gaseous OsBr, name: osmium monobromide by binary-encounter-Bethe (BEB) theory on G0W0 levels//ωB97X-D3(BJ) (remark: not checked against measurements) → total electron impact ionisation cross-section at 50 eV 12.0 Å², total electron impact ionisation cross-section at 70 eV 12.1 Å², total electron impact ionisation cross-section at 100 eV 11.3 Å², total electron impact ionisation cross-section at 200 eV 8.62 Å², total electron impact ionisation cross-section at 500 eV 4.92 Å², total electron impact ionisation cross-section at 1000 eV 2.95 Å²
gaseous GaMeI, name: iodo(methyl)gallium by binary-encounter-Bethe (BEB) theory on G0W0 levels//ωB97X-D3(BJ) (remark: not checked against measurements) → total electron impact ionisation cross-section at 50 eV 12.3 Å², total electron impact ionisation cross-section at 70 eV 12.3 Å², total electron impact ionisation cross-section at 100 eV 11.5 Å², total electron impact ionisation cross-section at 200 eV 8.79 Å², total electron impact ionisation cross-section at 500 eV 5.17 Å², total electron impact ionisation cross-section at 1000 eV 3.18 Å²
gaseous RuH(PF3)2, name: hydridobis(trifluorophosphine)ruthenium by binary-encounter-Bethe (BEB) theory on G0W0 levels//ωB97X-D3(BJ) (remark: not checked against measurements) → total electron impact ionisation cross-section at 50 eV 16.3 Å², total electron impact ionisation cross-section at 70 eV 18.3 Å², total electron impact ionisation cross-section at 100 eV 18.9 Å², total electron impact ionisation cross-section at 200 eV 16.4 Å², total electron impact ionisation cross-section at 500 eV 10.5 Å², total electron impact ionisation cross-section at 1000 eV 6.57 Å²
gaseous AlH(NH2), name: amidohydridoaluminium by binary-encounter-Bethe (BEB) theory on G0W0 levels//ωB97X-D3(BJ) (remark: not checked against measurements) → total electron impact ionisation cross-section at 50 eV 6.76 Å², total electron impact ionisation cross-section at 70 eV 6.79 Å², total electron impact ionisation cross-section at 100 eV 6.33 Å², total electron impact ionisation cross-section at 200 eV 4.75 Å², total electron impact ionisation cross-section at 500 eV 2.68 Å², total electron impact ionisation cross-section at 1000 eV 1.60 Å²
gaseous Ru(CO)(N2), name: carbonyl(dinitrogen)ruthenium by binary-encounter-Bethe (BEB) theory on G0W0 levels//ωB97X-D3(BJ) (remark: not checked against measurements) → total electron impact ionisation cross-section at 50 eV 12.9 Å², total electron impact ionisation cross-section at 70 eV 13.7 Å², total electron impact ionisation cross-section at 100 eV 13.5 Å², total electron impact ionisation cross-section at 200 eV 11.1 Å², total electron impact ionisation cross-section at 500 eV 6.75 Å², total electron impact ionisation cross-section at 1000 eV 4.15 Å²
gaseous Cu(acac)(OH2), name: (acetylacetonato)(aqua)copper by binary-encounter-Bethe (BEB) theory on G0W0 levels//ωB97X-D3(BJ) (remark: not checked against measurements) → total electron impact ionisation cross-section at 50 eV 20.8 Å², total electron impact ionisation cross-section at 70 eV 22.7 Å², total electron impact ionisation cross-section at 100 eV 23.0 Å², total electron impact ionisation cross-section at 200 eV 19.7 Å², total electron impact ionisation cross-section at 500 eV 12.5 Å², total electron impact ionisation cross-section at 1000 eV 7.90 Å²
gaseous Ir(C2H4)2, name: bis(ethylene)iridium by binary-encounter-Bethe (BEB) theory on G0W0 levels//ωB97X-D3(BJ) (remark: not checked against measurements) → total electron impact ionisation cross-section at 50 eV 19.6 Å², total electron impact ionisation cross-section at 70 eV 20.2 Å², total electron impact ionisation cross-section at 100 eV 19.3 Å², total electron impact ionisation cross-section at 200 eV 15.1 Å², total electron impact ionisation cross-section at 500 eV 8.76 Å², total electron impact ionisation cross-section at 1000 eV 5.29 Å²